{"formula": "amorphous SiO2 surface bearing 4.1 OH groups per nm²", "case": "reaction O-H* + HfCpCl3 → O-HfCl3* + CpH (HfCpCl3 = trichloro(cyclopentadienyl)hafnium) at a full inhibitor layer of bis(dimethylamino)dimethylsilane (bound by SiMe2(NMe2)2 + H* → SiC4H12N* + C2H7N; 2.1 per nm²), less one molecule per cell,, surface cell area 1.45 nm², p = 10 Pa", "xc": "transition-state theory on ωB97M-V//r2SCAN+rVV10", "remark": "not checked against measurements; one patch of a glass that a learned potential made; the reference layer relaxed to a lower form; the slab has a lower form; with estimated vibrations", "lg(k/s⁻¹) for the reaction starting from the adsorbed state, 250 °C": -3.9}